Computed values

| Compound | Case | Theory | Remark | Share of the named motion in the band [%] |
|---|---|---|---|---|
| α-cristobalite SiO2(101) slab bearing 4.9 single silanols (≡Si-OH) per square nanometer of surface | band of the bend of OH bonded to Si (mixed with the Si-O stretch of OH bonded to Si; one mode per cell) at the reacting site after the step O-H* + Hf(MeCp)2Me(OMe) → O-Hf(MeCp)2Me* + MeOH, simulation cell of 1.6 nm² | r2SCAN+rVV10 | the product may have lower forms | 51 |